Computed values

| Crystal | Space group | Case | Theory | Result |
|---|---|---|---|---|
| PtNi2Ga | #119 | neutral Ga_Pt center, calculated in a cell of 32 atoms | vdW-DF | D(E) averaged from about 0.4 eV below to about 0.4 eV above EF 0.975 states/eV per atom |
| Mn3Co2Pt3Ni4 | #99 | Ag_Ni center (next to 4 Mn, 4 Ni and 4 Pt), doped with 25% silver | r²SCAN | D(E) averaged from about 0.4 eV below to about 0.4 eV above EF 0.564 states/eV per atom; spin polarization near EF -38.95 %; total spin moment per cell 18.44 μ_B; maximum atom-resolved spin moment 4.116 μ_B |